DFT results

HgPb6STe6 (R3m) by HSE → theoretical smallest direct gap 1.012 eV
NiPtTi2Ge2 (R3m), +2% strain along [0001], no Poisson relaxation by GGA-PBEsol → theoretical smallest direct gap 1.171 eV